Computed values

Calculations on the Ag–Ir pair (neutral atoms, isolated) (lowest electronic state found, relative to the separate atoms) with scalar-relativistic r²SCAN (remark: not checked against measurements; lacks spin-orbit coupling, which matters here) yield an interaction energy at a separation of 1.1 Å of 168.0 eV, an interaction energy at a separation of 1.2 Å of 107.7 eV, an interaction energy at a separation of 1.3 Å of 68.92 eV, an interaction energy at a separation of 1.4 Å of 43.91 eV, an interaction energy at a separation of 1.5 Å of 27.77 eV and an interaction energy at a separation of 1.6 Å of 17.34 eV.
With scalar-relativistic LDA, we obtain for the Ne–Si pair (neutral atoms, isolated) (lowest electronic state found, relative to the separate atoms) (remark: not checked against measurements) an interaction energy at a separation of 0.1 Å of 10463.7 eV, an interaction energy at a separation of 0.125 Å of 7346.7 eV, an interaction energy at a separation of 0.15 Å of 5430.3 eV, an interaction energy at a separation of 0.2 Å of 3244.6 eV, an interaction energy at a separation of 0.25 Å of 2059.4 eV and an interaction energy at a separation of 0.3 Å of 1361.9 eV.
With scalar-relativistic Hartree-Fock, we obtain for an isolated pair of neutral Mn and Pd atoms (lowest electronic state found, relative to the separate atoms) (remark: not checked against measurements) an interaction energy at a separation of 1.2 Å of 51.89 eV, an interaction energy at a separation of 1.3 Å of 35.49 eV, an interaction energy at a separation of 1.4 Å of 23.77 eV, an interaction energy at a separation of 1.5 Å of 15.97 eV, an interaction energy at a separation of 1.6 Å of 10.24 eV and an interaction energy at a separation of 1.8 Å of 3.930 eV.
With scalar-relativistic MP2, we obtain for the La–Os pair (neutral atoms, isolated) (lowest electronic state found, relative to the separate atoms) (remark: not checked against measurements; lacks spin-orbit coupling, which matters here; far from CCSD(T), as second order isn't enough) an interaction energy at a separation of 1.5 Å of 20.91 eV, an interaction energy at a separation of 1.6 Å of 8.953 eV, an interaction energy at a separation of 1.8 Å of -3.007 eV and an interaction energy at a separation of 2 Å of -6.775 eV.
With scalar-relativistic Hartree-Fock, we obtain for the F–Ga pair (neutral atoms, isolated) (lowest electronic state found, relative to the separate atoms) (remark: not checked against measurements) an interaction energy at a separation of 1 Å of 37.91 eV, an interaction energy at a separation of 1.1 Å of 19.67 eV, an interaction energy at a separation of 1.2 Å of 8.872 eV, an interaction energy at a separation of 1.3 Å of 2.608 eV, an interaction energy at a separation of 1.4 Å of -0.928 eV and an interaction energy at a separation of 1.5 Å of -2.833 eV.
With scalar-relativistic r²SCAN, we obtain for the As–I pair (neutral atoms, isolated) (lowest electronic state found, relative to the separate atoms) (remark: not checked against measurements) an interaction energy at a separation of 0.3 Å of 10342.0 eV, an interaction energy at a separation of 0.35 Å of 7017.4 eV, an interaction energy at a separation of 0.4 Å of 4927.6 eV, an interaction energy at a separation of 0.45 Å of 3467.5 eV, an interaction energy at a separation of 0.5 Å of 2511.0 eV and an interaction energy at a separation of 0.6 Å of 1423.1 eV.
Calculations on the Be–Ne pair (neutral atoms, isolated) (lowest electronic state found, relative to the separate atoms) with scalar-relativistic Hartree-Fock (remark: not checked against measurements) yield an interaction energy at a separation of 0.05 Å of 8353.0 eV, an interaction energy at a separation of 0.07 Å of 5367.0 eV, an interaction energy at a separation of 0.1 Å of 3237.3 eV, an interaction energy at a separation of 0.125 Å of 2291.2 eV, an interaction energy at a separation of 0.15 Å of 1688.4 eV and an interaction energy at a separation of 0.2 Å of 995.5 eV.
With scalar-relativistic MP2, we obtain for the Rh–Re pair (neutral atoms, isolated) (lowest electronic state found, relative to the separate atoms) (remark: not checked against measurements; lacks spin-orbit coupling, which matters here; far from CCSD(T), as second order isn't enough) an interaction energy at a separation of 1.5 Å of 14.28 eV, an interaction energy at a separation of 1.6 Å of 6.246 eV and an interaction energy at a separation of 1.8 Å of -1.099 eV.